Task: estimate the r2SCAN meta-GGA result for the (110) surface of AuCuAs2Te2 [Cc, monoclinic] (remark: may be polar).
Answer: surface energy 0.29 J/m2

Task: estimate the r2SCAN meta-GGA result for the (011) surface of Ru3NbTa2 [Pmma, orthorhombic].
Answer: surface energy 2.55 J/m2

Q: What does r2SCAN meta-GGA give for the (100) surface of Ga2CaO4 [Fd-3m, cubic]?
A: The surface energy is 0.72 J/m2.

Task: estimate the DFT (PBEsol) result for the (111) surface of Li2NiSi [F-43m] (no spin).
Answer: surface energy 0.88 J/m2

Q: What does r2SCAN meta-GGA give for the (11-6) surface of BiLa9P6S2 [P2/m, monoclinic]?
A: The surface energy is 0.64 J/m2.

Task: estimate the r2SCAN meta-GGA result for the (11-1) surface of TaAlO4 [P2/c, monoclinic].
Answer: surface energy 1.17 J/m2

Q: What does r2SCAN meta-GGA give for the (0001) surface of ilmenite-type SnCaO3?
A: The surface energy is 0.93 J/m2.

Q: What does r2SCAN meta-GGA give for the (111) surface of ScP3O9 [Cc, monoclinic] (remark: may be polar)?
A: The surface energy is 0.98 J/m2.

Task: estimate the r2SCAN meta-GGA result for the (101) surface of Li2CaTiO4 [I-42m].
Answer: surface energy 1.03 J/m2

Q: What does r2SCAN meta-GGA give for the (210) surface of IrNb6Si [F4_132, cubic]?
A: The surface energy is 2.55 J/m2.

Q: What does r2SCAN meta-GGA give for the (110) surface of Zn2AuInTe4 [I-4] (remark: may be polar)?
A: The surface energy is 0.30 J/m2.

Task: estimate the r2SCAN meta-GGA result for the (102) surface of CdMgP4 [Pc, monoclinic].
Answer: surface energy 0.69 J/m2

Q: What does r2SCAN meta-GGA give for the (10-1) surface of ZnAgLaTeO6 [P2_1, monoclinic] (remark: perhaps lowered by a distortion)?
A: The surface energy is 0.76 J/m2.

Task: estimate the r²SCAN+rVV10 result for the (111) surface of Cs3AsTe4 [Pnma, orthorhombic].
Answer: surface energy 0.23 J/m2

Task: estimate the r²SCAN+rVV10 result for the (101) surface of IrCoGd2B4 [P2_1/m, monoclinic].
Answer: surface energy 1.87 J/m2

Task: estimate the DFT (PBEsol) result for the (217) surface of Re4Mo5W3Ti2 [P4/mmm, tetragonal].
Answer: surface energy 3.50 J/m2

Q: What does r2SCAN meta-GGA give for the (110) surface of IrV6Si [Pm-3, cubic]?
A: The surface energy is 3.08 J/m2.

Task: estimate the r2SCAN meta-GGA result for the (100) surface of B19 IrMo [Pmma, orthorhombic].
Answer: surface energy 2.68 J/m2

Task: estimate the r2SCAN meta-GGA result for the (110) surface of TiV2W [Fm-3m].
Answer: surface energy 2.47 J/m2

Q: What does r2SCAN meta-GGA give for the (0001) surface of Al6Zn8Cu3Lu2 [R-3m, rhombohedral]?
A: The surface energy is 1.14 J/m2.

Task: estimate the r2SCAN meta-GGA result for the (110) surface of half-Heusler SnNiHf [F-43m, cubic] (without spin polarization).
Answer: surface energy 2.11 J/m2

Task: estimate the r2SCAN meta-GGA result for the (211) surface of AuPd4La [F-43m, cubic].
Answer: surface energy 1.37 J/m2

Task: estimate the r2SCAN meta-GGA result for the (221) surface of FeTe2 [Pa-3, cubic].
Answer: surface energy 0.45 J/m2

Q: What does r2SCAN meta-GGA give for the (001) surface of ScNb4C4H [I4/m, tetragonal]?
A: The surface energy is 1.71 J/m2.

Task: estimate the r2SCAN meta-GGA result for the (100) surface of TaZr3C4 [Pm-3m, cubic].
Answer: surface energy 1.64 J/m2

Task: estimate the r2SCAN meta-GGA result for the (001) surface of AlGa3Ir4 [P4/mmm, tetragonal].
Answer: surface energy 1.44 J/m2

Task: estimate the r²SCAN+rVV10 result for the (21-31) surface of Te3Se3 [R3, rhombohedral].
Answer: surface energy 0.29 J/m2

Q: What does r2SCAN meta-GGA give for the (11-20) surface of Al2Co2Si [P-3m1, trigonal] (without spin polarization)?
A: The surface energy is 2.06 J/m2.

Task: estimate the r2SCAN meta-GGA result for the (310) surface of Sc2MgO4 [Fd-3m, cubic].
Answer: surface energy 1.60 J/m2

Task: estimate the r²SCAN+rVV10 result for the (001) surface of Al4InAs5 [P2_1, monoclinic].
Answer: surface energy 0.87 J/m2

Task: estimate the r2SCAN meta-GGA result for the (111) surface of PtOsZr2Sb2 [I-42d, tetragonal] (remark: may be polar).
Answer: surface energy 1.79 J/m2

Q: What does r2SCAN meta-GGA give for the (100) surface of cubic Th3P4-type Ti3N4 (remark: may be polar)?
A: The surface energy is 1.41 J/m2.